DFT results

Crystal	Space group	System	Functional	Remark	Result
monoclinic Hg4Si3GeSe4	#8	-	DFT (r2SCAN)	-	highest Gamma-point phonon wavenumber of the calculated cell 309.9 1/cm
hexagonal Ti6Al2P (titanium aluminum phosphide)	#189	-	DFT (PBEsol)	-	compression modulus 133 GPa
Fe3Al2Si	P4/mmm	-	DFT (PBEsol)	doubtful: it relaxed to a cell whose proportions differ from the given one's by over 8%	frequency of the lowest Γ-point optical mode (negative values denote imaginary frequencies) 174.2 1/cm
MgZn4Se5	R-3m	-	DFT (PBEsol)	-	calculated E_gap 0.00 eV
orthorhombic ordered Sn0.2Ge0.4Si0.4	#44	-	PET-OMAD-S (machine-learned potential)	without LO-TO splitting	maximum zone-center phonon frequency (no LO-TO splitting) 446 1/cm
Mo4TeSSe6	Cm	-	r2SCAN+D3(BJ)	-	ρ 6.789 g cm⁻³; average nearest-neighbor distance 2.509 Å; unit cell dimension a 26.78 Å; length of lattice vector b 3.312 Å; lattice parameter c 5.728 Å; β (conventional cell) 101.7 °
SrCdBiF	P4/nmm	+1% uniaxial strain along [110]	PET-OMat-S (machine-learned potential)	-	ΔE vs. the undeformed cell 0.258 meV atom⁻¹; uniaxial normal stress (compression negative) 0.322 GPa
YIn2Te2S2	Cm	on the lattice of ScIn2Te2S2	DFT (PBEsol)	-	calculated E_gap 0.00 eV